First-principles data

Formula & Case & Functional & Remark & Substitution energy [eV] \\
\hline
geikielite (MgTiO$_{3}$) & $\mathrm{Mn_{Mg}}$ center, 1 in 8 & HSE & doubtful: it includes the strain energy of another functional's geometry & 1.8 \\